formula	symmetry	theory	remark	E_form [eV atom⁻¹]
Mn₃Ge	Pm-3n, #223	DFT (LDA)	doubtful	-0.1
CaAg₂GeS₄	I222, #23	BEEF-vdW	doubtful: it includes the strain energy of another functional's geometry	-0.7
YFeAl₄	Pmma, #51	DFT-HSE06	doubtful: it includes the strain energy of another functional's geometry	-0.3
Zr₂TiRh₃	Immm, #71	SG4	doubtful: it includes the strain energy of another functional's geometry	-0.8
Cu₂SnBr₆	R-3, #148	rVV10	-	-0.7
Pt₄Cu₃AgBi₈	P-3m1, #164	SOGGA	-	-0.1
SrMg₂Zn₂In₂	R-3m, #166	DFT-PBEsol	-	-0.2
Sc3BiSe4S2	P21/m	SCAN	doubtful: it includes the strain energy of another functional's geometry	-1.5
Fe₅Ni₇	C2/m, #12	DFT-HSE06	doubtful: it includes the strain energy of another functional's geometry	-0.1
Sr₂CuPAs	Cmc2₁, #36	SevenNet-0 (machine-learned potential)	-	-0.8
BeCd₂HgTe₄	I-42m, #121	MACE-MPA-0 (machine-learned potential)	-	-0.4
RuNi2Cu	P-6m2	DFT-PBEsol	-	0.1